- Al₄GeO₄ in Cmc2₁: GGA-PBEsol calculated band-gap energy 2.4 eV
- Ti₆Sn₂As in P6̄2m: PET-MAD-S 1.6 (machine-learned potential) bulk modulus K 114 GPa
- SrCoGaO6 in P-31c: GGA-PBEsol volume per atom 13 Å3/atom
- CClSb in I4mm, at 1.5 GPa: HSE06+D3 calculated lowest direct band-gap energy E_dir 2.790 eV, harmonic average of the effective mass of holes over crystal directions 0.901 mₑ, elastic stiffness coefficient c11 9.92 GPa, elastic stiffness coefficient c12 13.74 GPa, elastic stiffness coefficient c13 2.84 GPa, elastic stiffness coefficient c33 30.07 GPa